Computed values

CaF2-type nickel disilicide, biaxially strained by +1.5% in the (001) plane
functional: DFT (LDA)
density of states within about 0.2 eV of the Fermi level: 0.291 states/eV per atom
mean Fermi velocity: 6.618 10⁵ m/s
energy relative to the unstrained cell: 2.721 meV/atom
mean in-plane stress, positive in tension: 2.405 GPa

YGa3 (space group Pm-3m, no. 221)
functional: LAK
density of states within about 0.2 eV of the Fermi level: 0.386 states/eV per atom